Computed values

Compound & Case & Theory & Remark & Initial-state ΔBE(O 1s) vs. the O mean in the defect-free film [eV] & Change in the atom's initial-state O 1s binding energy on introducing the defect [eV] \\
\hline
amorphous-phase InGaZnO4 & O atom (bonded to 1 In, 1 Ga and 2 Zn; 2.74 Å from the defect) at an O vacancy holding two H (charge 0; as two H on metals; the missing O was bonded to 1 Ga and 2 Zn; nearest metals Zn at 1.5 Å, Zn at 2.7 Å, Zn at 2.8 Å, Zn at 3.5 Å and Ga at 3.5 Å) & r2SCAN & not checked against measurements; a learned potential made the glass; the structure isn't a minimum in HSE06; includes a lasting rearrangement of the glass; with the core hole its sign may differ & 0.55 & 0.02 \\